Crystal	Space group	Theory	Remark	Magnetic moment [μB/atom]
Bi$_{24}$Cu$_{7}$MnO$_{48}$	C2	r²SCAN+U	the magnetic order is undecided	0.1
LuMg$_{2}$	Cmcm	r2SCAN meta-GGA	the magnetic order is undecided	0.1
Cr$_{5}$Si$_{2}$O$_{12}$	P$\bar{1}$	r²SCAN+U+rVV10	-	0.0
TaNi$_{4}$IrAuTe$_{2}$	C2/m	r2SCAN meta-GGA	-	0.0
zircon-type YCrO$_{4}$	-	HSE06 hybrid DFT	-	0.0
Pb$_{2}$Ti$_{3}$O$_{8}$	C2/m	r²SCAN+rVV10	-	0.0
Ag2SO2	P213	r2SCAN meta-GGA	-	0.0
LiCa$_{6}$Mg$_{4}$ScS$_{12}$	C2	r²SCAN+rVV10	-	0.0
Sr$_{2}$LaW$_{2}$N$_{6}$	I4/mmm	r2SCAN meta-GGA	-	0.0
Ba3AlO3NHF	Cmce	r²SCAN+rVV10	-	0.0
LuNi4Ag	F-43m	r2SCAN meta-GGA	-	0.2
Li2MgB4C4	P21/m	r²SCAN+rVV10	-	0.0
PtZn$_{3}$	Pmmn	r2SCAN meta-GGA	-	0.0
Lu$_{2}$NiSn$_{6}$	Cmmm	r2SCAN meta-GGA	-	0.0
GeAs2Te4	R3m	rev-vdW-DF2	-	0.0
Cs$_{6}$Ag$_{3}$Ta$_{2}$SbTe$_{8}$Se$_{4}$	Fddd	r²SCAN+rVV10	-	0.0